{"compound": "Mg2AuRh", "space_group": "#225", "method": "LDA", "energy of formation [eV per atom]": -0.55}